bare (111)-oriented copper surface, ordered monolayer of the thiol C11H24S (R-SH → RS* + ½ H2, R = undecyl), 1-molecule cell, 4.55 molecules/nm² | BEEF-vdW on rev-vdW-DF2 geometries (remark: this kind of calculation missed its lab check; without the metal adatoms that real thiolates bind; such changes were mostly too negative) | coating-induced work function change -0.99 eV
bare (110)-oriented molybdenum surface, ordered monolayer of the carboxylic acid C12H24O3 (R-COOH → RCOO* + ½ H2, R = 11-hydroxyundecyl), 1-molecule cell, 3.58 molecules/nm² | r2SCAN+rVV10 on rev-vdW-DF2 geometries (remark: this kind of calculation missed its lab check; such changes were mostly too negative; a carboxylate has bent over, and binds through its carbon too) | coating-induced work function change -0.87 eV
anatase-type TiO₂ with a clean exposed (101) plane, ordered monolayer of the thiol C12H10S (R-SH → RS* + H*, R = biphenyl-4-yl, H* on a surface anion), 2-molecule cell, 5.17 molecules/nm² | rev-vdW-DF2 (remark: this kind of calculation missed its lab check; such changes were mostly too negative) | vacuum level shift ΔE_vac on coating, excluding band bending -1.11 eV
clean alpha-Al₂O₃ (0001), ordered monolayer of the phosphonic acid C10H6F17O3P (R-PO(OH)2 → RPO3H* + H*, R = 1H,1H,2H,2H-perfluorodecyl, H* on a surface anion), 2-molecule cell, 2.04 molecules/nm² | optB88-vdW on rev-vdW-DF2 geometries (remark: this kind of calculation missed its lab check; such changes were mostly too negative; protons moved, so the layer isn't quite the equation's product; includes a rearrangement of the surface) | vacuum level shift ΔE_vac on coating, excluding band bending 0.20 eV
bare monoclinic HfO2(001), ordered monolayer of the alcohol C4H10O (R-OH → RO* + H*, R = butyl, H* on a surface anion), 2.53 molecules per nm², 2 per cell | BEEF-vdW on rev-vdW-DF2 geometries (remark: this kind of calculation missed its lab check; such changes were mostly too negative) | vacuum level shift ΔE_vac on coating, excluding band bending -1.10 eV
bare m-WO₃(001) surface, ordered monolayer of the carboxylic acid C13H26O2 (R-COOH → RCOO* + H*, R = dodecyl, H* on a surface anion), 2-molecule cell, 3.69 molecules/nm² | BEEF-vdW on rev-vdW-DF2 geometries (remark: this kind of calculation missed its lab check; such changes were mostly too negative; protons moved, so the layer isn't quite the equation's product) | vacuum level shift ΔE_vac on coating, excluding band bending -1.90 eV
bare Ru(0001), ordered monolayer of the alcohol C8H18O (R-OH → RO* + ½ H2, R = octyl), 5.29 molecules per nm², 1 per cell | optB88-vdW on rev-vdW-DF2 geometries (remark: this kind of calculation missed its lab check; such changes were mostly too negative; noisy by about 0.05 eV) | coating-induced work function change -2.16 eV
bare (110)-oriented tantalum surface, ordered monolayer of the thiol C4H10S (R-SH → RS* + ½ H2, R = butyl), 1-molecule cell, 4.35 molecules/nm² | rev-vdW-DF2 (remark: this kind of calculation missed its lab check; such changes were mostly too negative) | coating-induced work function change -2.43 eV
bare (111)-oriented rhodium surface, ordered monolayer of the thiol C8H18S (R-SH → RS* + ½ H2, R = octyl), 1-molecule cell, 4.02 molecules/nm² | rev-vdW-DF2 (remark: this kind of calculation missed its lab check; such changes were mostly too negative) | coating-induced work function change -1.63 eV
bare (0001)-oriented cobalt surface, ordered monolayer of the sulfonic acid C18H38O3S (R-SO3H → RSO3* + ½ H2, R = octadecyl), 1-molecule cell, 4.76 molecules/nm² | r2SCAN+rVV10 on rev-vdW-DF2 geometries (remark: this kind of calculation missed its lab check; such changes were mostly too negative) | coating-induced work function change -2.09 eV
bare Ag(111), ordered monolayer of the phosphonic acid C10H6F17O3P (R-PO(OH)2 → RPO3H* + ½ H2, R = 1H,1H,2H,2H-perfluorodecyl), 3.47 molecules per nm², 1 per cell | rev-vdW-DF2 (remark: this kind of calculation missed its lab check; such changes were mostly too negative) | coating-induced work function change 1.18 eV
bare (110)-oriented tungsten surface, ordered monolayer of the phosphonic acid C4H11O3P (R-PO(OH)2 → RPO3H* + ½ H2, R = butyl), 1-molecule cell, 3.54 molecules/nm² | optB88-vdW on rev-vdW-DF2 geometries (remark: this kind of calculation missed its lab check; such changes were mostly too negative; noisy by about 0.05 eV) | coating-induced work function change -2.21 eV